First-principles data

We ran rev-vdW-DF2 on Co(iPr-amd)2 adsorbed on Si-terminated CoSi2(111) precovered with 4.0 CH3 per nm² (1.49 nm² cell, iPr-amd: N,N'-diisopropylacetamidinate) and found that its internal Co-C bond length of the adsorbate is 2.37 angstrom, its longest C-C bond length in the adsorbate is 1.53 angstrom, its longest Co–N bond in the adsorbed species is 1.91 angstrom and its longest C–N bond in the adsorbed species is 1.46 angstrom.